Relaxed structures from a DFT study of B on Ga's site next to interstitial Be in GaN (P63mc)

They can include metastable forms, forms that only their symmetry keeps from distorting, and reference structures, such as a clean host or a free molecule. Many lattices were held, and may come from another functional. Learned potentials proposed many of the starting structures, and made any amorphous part.

A supercell with the defect (1 B, 1 Be, 35 Ga and 36 N atoms), relaxed in r2SCAN:
73
Lattice="-7.9599 2.7574 5.1846 7.9599 -2.7574 5.1846 4.7759 8.2721 5.1846" pbc="T T T"
N -0.042 1.875 2.011
Ga -1.569 0.899 2.64
Ga 1.561 0.939 2.551
N 1.575 0.923 4.506
N 4.755 0.926 4.529
N 3.196 3.66 4.54
N 6.232 -1.836 4.577
N -1.543 0.915 4.598
N -3.085 3.661 4.556
N 0.028 3.653 4.599
Ga 4.711 -0.909 5.198
Ga -3.151 1.82 5.187
Ga 3.161 1.807 5.151
Ga 6.304 1.906 5.196
Ga -1.548 4.599 5.208
Ga 1.608 4.584 5.195
Ga 4.762 4.627 5.171
Ga 3.177 7.385 5.195
Ga 0.043 1.82 5.304
N 3.148 1.614 7.1
N -3.203 1.848 7.129
N 6.377 1.855 7.15
N 1.593 4.55 7.148
N -4.799 4.591 7.062
N -1.617 4.623 7.149
N 4.744 4.55 7.131
N 7.971 4.584 7.149
N 0.024 7.315 7.125
N 6.362 7.37 7.057
N 4.814 -0.952 7.154
N 3.194 7.34 7.151
N 0.013 1.839 7.298
B 2.34 0.473 7.708
Ga 7.948 6.439 7.748
Ga -1.642 0.938 7.824
Ga 4.865 0.873 7.803
Ga 7.968 0.936 7.824
Ga 3.153 3.576 7.761
Ga -3.204 3.682 7.758
Ga -0.043 3.722 7.834
Ga 6.368 3.682 7.786
Ga 9.58 3.677 7.792
Ga -4.76 6.441 7.755
Ga 1.62 6.393 7.788
Ga 4.781 6.416 7.755
Ga -1.596 6.456 7.78
Ga 0.082 9.117 7.796
Be 0.841 1.37 8.651
N 2.184 0.564 9.13
N 3.176 3.64 9.709
N 6.374 3.674 9.733
N 9.566 3.661 9.741
N 1.629 6.407 9.739
N 4.791 6.429 9.721
N 7.923 6.427 9.7
N -1.615 6.491 9.727
N 0.07 9.102 9.735
N -3.181 9.231 9.706
N -0.08 3.828 9.769
Ga 3.227 1.791 10.28
Ga 6.375 7.373 10.332
Ga -1.531 10.074 10.276
Ga -0.089 1.915 10.444
Ga 1.578 4.573 10.381
Ga 4.776 4.588 10.351
Ga 7.97 4.593 10.353
Ga 0.027 7.299 10.383
Ga 3.199 7.346 10.379
N 1.602 4.596 12.338
N 4.794 4.654 12.309
N 3.21 7.376 12.331
N 6.537 7.477 12.281
Ga 4.834 6.514 12.943

A supercell with the defect (1 B, 1 Be, 35 Ga and 36 N atoms), relaxed in HSE06:
73
Lattice="-7.9599 2.7574 5.1846 7.9599 -2.7574 5.1846 4.7759 8.2721 5.1846" pbc="T T T"
N -0.042 1.874 2.012
Ga 1.562 0.939 2.549
Ga -1.57 0.9 2.639
N 1.576 0.923 4.506
N 4.754 0.927 4.529
N 3.195 3.659 4.541
N 6.229 -1.837 4.578
N -1.544 0.914 4.598
N -3.084 3.661 4.557
N 0.028 3.655 4.599
Ga 4.712 -0.909 5.197
Ga -3.151 1.819 5.187
Ga 3.161 1.805 5.151
Ga 6.305 1.905 5.196
Ga -1.549 4.599 5.208
Ga 1.607 4.584 5.195
Ga 4.763 4.624 5.17
Ga 3.177 7.385 5.194
Ga 0.042 1.82 5.3
N 3.148 1.614 7.1
N -3.202 1.847 7.131
N -4.799 4.591 7.062
N -1.615 4.622 7.15
N 1.593 4.551 7.149
N 4.744 4.551 7.132
N 7.97 4.584 7.15
N 0.023 7.317 7.127
N 6.363 7.37 7.057
N 4.813 -0.952 7.156
N 6.375 1.853 7.152
N 3.194 7.34 7.151
N 0.012 1.839 7.297
B 2.34 0.473 7.706
Ga 7.949 6.439 7.748
Ga -1.64 0.938 7.825
Ga 4.864 0.872 7.804
Ga 7.968 0.935 7.823
Ga 3.152 3.58 7.763
Ga -3.204 3.682 7.757
Ga -0.043 3.721 7.834
Ga 6.368 3.68 7.786
Ga 9.579 3.677 7.791
Ga -4.762 6.441 7.754
Ga 1.619 6.394 7.787
Ga 4.78 6.417 7.754
Ga -1.595 6.455 7.78
Ga 0.083 9.119 7.796
Be 0.845 1.37 8.651
N 2.192 0.559 9.127
N 3.177 3.641 9.71
N 6.374 3.674 9.734
N 9.565 3.661 9.742
N 1.628 6.408 9.739
N 4.792 6.43 9.722
N 7.923 6.427 9.701
N -1.615 6.49 9.728
N 0.071 9.102 9.736
N -3.18 9.229 9.706
N -0.081 3.83 9.77
Ga 3.229 1.792 10.277
Ga 6.377 7.374 10.332
Ga -1.531 10.073 10.273
Ga -0.097 1.919 10.445
Ga 1.577 4.574 10.38
Ga 4.777 4.589 10.351
Ga 7.969 4.593 10.353
Ga 0.026 7.3 10.382
Ga 3.199 7.347 10.378
N 1.601 4.596 12.338
N 4.794 4.652 12.31
N 3.209 7.375 12.332
N 6.538 7.477 12.281
Ga 4.831 6.513 12.944

A supercell with the defect (1 B, 1 Be, 35 Ga and 36 N atoms), relaxed in PBEsol:
73
Lattice="-7.9599 2.7574 5.1846 7.9599 -2.7574 5.1846 4.7759 8.2721 5.1846" pbc="T T T"
N -0.037 1.871 2.005
Ga -1.568 0.899 2.637
Ga 1.564 0.937 2.553
N 1.577 0.922 4.507
N 4.756 0.926 4.53
N 3.196 3.659 4.541
N 6.242 -1.835 4.575
N -1.545 0.916 4.594
N -3.086 3.661 4.557
N 0.028 3.654 4.594
Ga 4.715 -0.91 5.197
Ga -3.153 1.82 5.187
Ga 3.161 1.806 5.156
Ga 6.306 1.904 5.196
Ga -1.549 4.599 5.207
Ga 1.607 4.584 5.194
Ga 4.762 4.625 5.173
Ga 3.178 7.383 5.195
Ga 0.041 1.821 5.296
N 3.146 1.617 7.106
N -3.205 1.848 7.13
N 6.377 1.852 7.149
N 4.743 4.549 7.133
N -4.798 4.592 7.066
N -1.618 4.624 7.148
N 1.592 4.551 7.146
N 7.971 4.583 7.149
N 0.023 7.316 7.125
N 6.362 7.368 7.061
N 4.814 -0.952 7.152
N 3.194 7.34 7.15
N 0.004 1.845 7.282
B 2.338 0.472 7.717
Ga -1.643 0.938 7.82
Ga 4.863 0.872 7.804
Ga 7.969 0.935 7.821
Ga 3.151 3.577 7.764
Ga -3.204 3.683 7.759
Ga -0.044 3.726 7.83
Ga 6.368 3.68 7.786
Ga 9.579 3.677 7.791
Ga -4.761 6.442 7.757
Ga 1.619 6.394 7.787
Ga 4.78 6.415 7.757
Ga 7.948 6.438 7.751
Ga -1.596 6.458 7.781
Ga 0.082 9.119 7.797
Be 0.842 1.376 8.624
N 2.184 0.562 9.148
N 3.178 3.642 9.712
N 6.374 3.674 9.733
N 9.566 3.662 9.741
N 1.629 6.407 9.738
N 4.791 6.429 9.722
N 7.925 6.427 9.702
N -1.615 6.491 9.727
N 0.069 9.102 9.736
N -3.183 9.228 9.709
N -0.077 3.823 9.766
Ga 3.228 1.793 10.285
Ga 6.376 7.373 10.337
Ga -1.533 10.069 10.282
Ga -0.085 1.916 10.439
Ga 1.58 4.573 10.381
Ga 4.777 4.589 10.353
Ga 7.97 4.593 10.354
Ga 0.027 7.298 10.383
Ga 3.199 7.347 10.377
N 1.602 4.596 12.337
N 4.793 4.654 12.31
N 3.209 7.377 12.33
N 6.532 7.476 12.286
Ga 4.832 6.514 12.946

A supercell with the defect (1 B, 1 Be, 35 Ga and 36 N atoms), relaxed in RPBE:
73
Lattice="-7.9599 2.7574 5.1846 7.9599 -2.7574 5.1846 4.7759 8.2721 5.1846" pbc="T T T"
N -0.039 1.873 2.008
Ga -1.569 0.899 2.64
Ga 1.563 0.937 2.552
N 1.576 0.922 4.503
N 4.755 0.926 4.529
N 3.196 3.66 4.54
N 6.247 -1.831 4.578
N -1.543 0.918 4.598
N -3.089 3.666 4.56
N 0.027 3.651 4.597
Ga 4.716 -0.908 5.199
Ga -3.154 1.822 5.185
Ga 3.159 1.809 5.151
Ga 6.304 1.903 5.197
Ga -1.548 4.599 5.209
Ga 1.607 4.585 5.194
Ga 4.762 4.627 5.173
Ga 3.179 7.386 5.195
Ga 0.045 1.818 5.301
N 3.137 1.618 7.099
N -3.2 1.848 7.13
N 6.375 1.853 7.15
N 1.591 4.55 7.147
N 4.74 4.547 7.133
N -4.8 4.594 7.066
N 0.022 7.316 7.125
N 6.361 7.369 7.06
N 4.813 -0.952 7.154
N -1.616 4.621 7.15
N 7.971 4.583 7.151
N 3.193 7.34 7.151
N 0.026 1.833 7.287
B 2.333 0.474 7.706
Ga 7.95 6.439 7.748
Ga -1.635 0.939 7.823
Ga 4.859 0.875 7.806
Ga 7.968 0.936 7.823
Ga 3.148 3.57 7.761
Ga -3.205 3.683 7.758
Ga -0.042 3.719 7.833
Ga 6.367 3.682 7.787
Ga 9.581 3.678 7.791
Ga -4.759 6.444 7.756
Ga 1.618 6.393 7.787
Ga 4.779 6.413 7.756
Ga -1.596 6.457 7.781
Ga 0.077 9.12 7.798
Be 0.849 1.373 8.633
N 2.187 0.559 9.137
N 3.176 3.642 9.71
N 6.374 3.674 9.734
N 9.567 3.663 9.742
N 1.629 6.406 9.738
N 4.79 6.428 9.721
N 7.927 6.427 9.7
N -1.616 6.49 9.728
N 0.066 9.101 9.739
N -3.184 9.23 9.707
N -0.078 3.819 9.77
Ga 3.217 1.795 10.287
Ga 6.375 7.372 10.33
Ga -1.539 10.075 10.283
Ga -0.068 1.907 10.443
Ga 1.579 4.571 10.381
Ga 4.775 4.587 10.352
Ga 7.97 4.594 10.353
Ga 0.026 7.296 10.385
Ga 3.198 7.347 10.377
N 1.601 4.597 12.338
N 4.794 4.657 12.31
N 3.21 7.378 12.33
N 6.527 7.482 12.279
Ga 4.837 6.519 12.942
